Simulation summary

| crystal | space group | case | method | remark | result |
|---|---|---|---|---|---|
| YPd6Sb4 | P-6m2 | Xe_i (q = 0) defect, 33-atom simulation cell, with respect to the elemental phases | GGA-PBEsol | - | defect formation enthalpy ΔH_f 5.41 eV |
| CsRbLiSb | P2_1/m | - | HSE06 | - | theoretical band gap 1.49 eV |
| Ca3Zn2Si4 (0 1 0) surface | C2/m | 6.1 Å thin film | GGA-PBEsol | doubtful: the cell's symmetry or starting geometry may have kept it from a lower structure | workfunction 3.80 eV |
| SrLaGe4 | I-4m2 | neutral Sr vacancy, 30-atom cell | r2SCAN+SOC | - | density of states within about 0.4 eV of the Fermi energy 0.305 states/eV per atom |